1. lead hafnate [R-3], (11-20) surface plane, 11.0 Å film: DFT-r2SCAN ionization energy 6.27 eV
2. pyrite-type MgTe2 [Pa-3], (110) surface, 9.9 Å film: HSE06@PBE ionization energy 5.39 eV
3. Na-Sr-Bi compound NaSrBi, (10-10) slab, about 7 Å thick (on the ordered crystal's own axes), with Ca for the outermost Sr: DFT (LDA) ionization energy 3.68 eV
4. YbZn2As2 [P-3m1], (11-20) surface, 6.2 Å film: DFT-HSE06 ionization energy 4.30 eV